Simulation summary

We ran DFT (r2SCAN) on a Si dangling bond (backed by two Si and one Ge, a centre of the Pb family) with P in place of the Si near the interface of SiO2 on Si0.75Ge0.25(001) strained to Si (0.9 Å into the Si0.75Ge0.25 from interface 1) (remark: one site in one model; shallow levels aren't counted) and found that its thermodynamically stable charge state for all Fermi levels in the Si0.75Ge0.25 gap is 0.00 e.